First-principles data

amorphous InGaZnO4 with a low mass density of 5.24 g cm⁻³, 24 Zn atoms, quenched sample no. 6, free of defects; r²SCAN (remark: not checked against measurements; a learned potential made the glass); average initial-state Zn 1s binding energy shift of the 3 atoms coordinated by 3 O, relative to the average over all Zn atoms 0.50 eV; average initial-state Zn 1s binding energy shift of the 18 atoms coordinated by 4 O, relative to the average over all Zn atoms -0.07 eV; average initial-state Zn 1s binding energy shift of the 3 atoms coordinated by 5 O, relative to the average over all Zn atoms -0.10 eV
monoclinic hafnium dioxide in P21/c, complex formed by a H interstitial and a H interstitial, charge +1, spin 1/2, about C1 symmetry, nucleus: Hf with 7 O at 2.05 to 2.26 Å, 5.64 Å from the atom with the most spin; PBEsol on HSE06 geometries (remark: hardly checked against measurements for such a metal; this charge is never the stable one; the orbital term is left out, and may be large; the isotropic part lacks core polarization); ¹⁷⁷Hf isotropic hyperfine parameter a_iso 15.6 MHz; dipolar ¹⁷⁷Hf hyperfine coupling constant T (A∥ = a_iso + 2T) -0.47 MHz
polar orthorhombic (Pca21) HfO2 with Nd on 18.8% of the cation sites and compensating vacancies on 4.69% of the O sites, stress-free, one quasi-random Hf26Nd6O61 cell; r2SCAN+rVV10 (remark: the polar phase is strongly distorted); density 9.663 g/cc; effective polar phonon wavenumber 278 cm-1
θ-Al2O3 in C2/m, vacancy of Al next to a vacancy of O, charge +2, spin 3/2, on the Al site with 4 O at a mean 1.77 Å and the O site with 3 Al at a mean 1.83 Å, about Cs symmetry, nucleus: Al with 6 O at 1.85 to 1.93 Å, part of the defect, 3.52 Å from the atom with the most spin; r2SCAN on HSE06 geometries (remark: the ground state is unsure); ²⁷Al quadrupolar coupling constant -6.47 MHz; net unpaired spin inside the atomic Voronoi polyhedron -0.017 electrons